Simulation summary

When the (10-11) surface plane of Au<sub>4</sub>In<sub>2</sub>Sb (space group R-3m) (9.4-Å-thick slab) is calculated with PBEsol, the surface energy γ is 0.6 J/m^2.
We ran PBEsol on RbGeSbBr<sub>6</sub> (space group P312) and found that its length of lattice vector a is 7.169 Å, its c is 7.583 Å, its D<sub>calc</sub> is 3.736 g/cc, its average distance from each atom to its closest neighbor is 2.862 Å and its minimum nearest-neighbour distance is 2.790 Å.
When the (10-10) surface plane of Ti<sub>2</sub>TaCu<sub>6</sub> (space group P6/mmm) (12.6-Å-thick slab) is calculated with r²SCAN, the work function Φ is 4.7 eV.
When the (110) surface plane of Si (space group P2<sub>1</sub>/m) (H-capped slab of thickness 9.7 Å) is calculated with r²SCAN, the surface energy γ relative to the bulk crystal and gas-phase H<sub>2</sub> is 0.079 J/m^2.
When Ir substituting for Si in Ni2SiO4 (space group Fd-3m) (1 in 4) is calculated with r²SCAN, the energy of substitution is 8.9 eV.
We ran PBEsol on a substitutional Sc impurity at the Hg site in zinc-blende HgSe (substituted fraction x = 1/16) (remark: doubtful: it includes the strain energy of another functional's geometry) and found that its energy of substitution is -2.4 eV.
We ran PBEsol on the (100) surface plane of Co<sub>2</sub>NiAg (space group I4/mmm) (7.1-Å-thick slab) and found that its density of states within about 0.2 eV of the Fermi energy is 1.304 states/eV per atom, its spin polarisation near the Fermi level is -73.08 % and its max. atomic spin moment m<sub>s</sub> is 1.900 μ_B.
We ran optB88-vdW on Sc<sub>14</sub>HfTi (space group Amm2) and found that its density of states within about 0.4 eV of the Fermi energy is 1.677 states/eV per atom.
When Br₆Tl₂W (101) (space group No. 87) (17.6 Å thick film) is calculated with PBEsol, the surface energy γ is 0.1 J/m^2.
When a neutral W vacancy in a sheet of WMoSeTe3 (36-atom cell) is calculated with rMS-RPBEl (remark: doubtful), the work function Φ is 4.6 eV.
We ran PET-OMat-S (machine-learned potential) on a neutral interstitial C atom in NaBa<sub>3</sub>Ru<sub>2</sub>O<sub>9</sub> (space group P-3m1) (relative to the pure elements, supercell of 30 atoms) and found that its formation enthalpy is 0.7 eV.
When a (001)-oriented slab of Ag<sub>2</sub>Cu<sub>3</sub>Al (slab thickness of about 13 Å, indexed in the ordered cell, Ag atoms nearest the surface replaced with Pt) is calculated with HSE06, the calculated energy band gap is 0.0 eV.
We ran r2SCAN+rVV10 on the (100) surface plane of LaCo<sub>2</sub>P<sub>2</sub> (space group P4/nmm) (6.0-Å-thick slab) (remark: doubtful) and found that its density of states within about 0.2 eV of the Fermi energy is 0.496 states/eV per atom, its spin polarisation near the Fermi level is -28.85 % and its max. atomic spin moment m<sub>s</sub> is 1.565 μ_B.
We ran HSE06 on Mg8LaZn4 (space group I4/mmm) (remark: doubtful) and found that its density of states within about 0.4 eV of the Fermi energy is 0.273 states/eV per atom.
When Zr substituting for Ta (site 1 of 2) in Ta4W5Mo (space group P4/mmm) (1 in 16) is calculated with r2SCAN+SOC (remark: doubtful: it includes the strain energy of another functional's geometry), the energy of substitution is 1.0 eV.
We ran r²SCAN on a substitutional Ge impurity at the vanadium site in scheelite-type YVO<sub>4</sub> (Ge doping level: 25%) and found that its calculated largest E<sub>g</sub> near the Fermi energy is 2.988 eV and its calculated ε(lowest unoccupied) − ε(highest occupied) is 0.000 eV. As measured, undoped YVO4 (I41/amd) has an optical gap of 4.0 eV (absorption edge, approximate).
We ran HSE06 on the (010) surface plane of SrO<sub>2</sub> (space group C2/c) (7.6-Å-thick slab) and found that its surface energy γ is 1.0 J/m^2.
We ran PBEsol on TiPdGe (space group P-62m) (remark: doubtful: the average over energy may be far from the value at the Fermi level itself, and can even change the other way) and found that its density of states within about 0.4 eV of the Fermi energy is 0.640 states/eV per atom.
When the (11-20) surface plane of TlCdSbCl<sub>6</sub> (space group P312) (13.7-Å-thick slab) is calculated with TASK, the E<sub>vac</sub> − E<sub>VBM</sub> is 7.0 eV.
When a neutral interstitial N atom in Ag<sub>4</sub>Al<sub>7</sub> (space group P1) (33-atom cell, Al-rich growth conditions) is calculated with HSE06 (remark: doubtful: it includes the strain energy of another functional's geometry), the formation enthalpy is -0.4 eV.
When Hf<sub>16</sub>Zr<sub>4</sub>C<sub>15</sub>N (space group Cm) is calculated with r²SCAN, the density of states within about 0.4 eV of the Fermi energy is 0.276 states/eV per atom.
When Cd<sub>3</sub>Zn<sub>3</sub>S<sub>4</sub>Se<sub>2</sub> (space group Cm) is calculated with r2SCAN+rVV10, the calculated energy band gap is 1.6 eV.
When Rh substituting for Nb in LaNbO4 (space group I41/a) (1 in 8) is calculated with r2SCAN+D3(BJ)-ATM, the energy of substitution is 9.8 eV.
We ran r²SCAN on a neutral Nb antisite on the In site in NbV<sub>4</sub>In (space group F-43m) (relative to the pure elements, supercell of 24 atoms) and found that its formation enthalpy is -0.6 eV.
When the (101) surface plane of V<sub>2</sub>MoO<sub>6</sub> (space group P4<sub>2</sub>/mnm) (8.1-Å-thick slab) is calculated with HISS, the calculated direct gap E<sub>g</sub>,dir is 0.611 eV.
We ran HISS on the (101) surface of Sr2Sb2Te (space group I4/mmm) (16.6 Å film) and found that its E<sub>vac</sub> − E<sub>VBM</sub> is 2.8 eV.
When PdAs<sub>2</sub>O<sub>6</sub> (space group P-31m) is calculated with r²SCAN, the volume is 11 Å³/atom.
When ScTi<sub>2</sub>Fe<sub>3</sub> (space group P4/mmm) is calculated with LDA (remark: doubtful: it includes the strain energy of another functional's geometry), the formation energy per atom is -0.3 eV per atom.
When a neutral Sc antisite on the Ga site in Sc<sub>2</sub>AgGa (space group Fm-3m) (cell size N<sub>atoms</sub> = 32) is calculated with N12, the density of states within about 0.4 eV of the Fermi energy is 1.096 states/eV per atom.
When TaMoRuCoRh<sub>4</sub> (space group Amm2) is calculated with MACE-MPA-0 (machine-learned potential), the volume is 14 Å³/atom.
We ran r²SCAN on the (11-20) surface plane of LaAuAs (space group P3m1) (4.4-Å-thick slab) (remark: doubtful) and found that its density of states within about 0.2 eV of the Fermi energy is 0.640 states/eV per atom.
We ran r2SCAN+SOC on BaCuSn (space group P6<sub>3</sub>/mmc) and found that its density of states within about 0.4 eV of the Fermi energy is 0.674 states/eV per atom.